WC predicts that the (311) surface of alpha′-Ag3In in Pm-3m (5.0 Å film) (remark: doubtful: it includes the strain energy of another functional's geometry) has a specific surface energy of 1.07 J m⁻².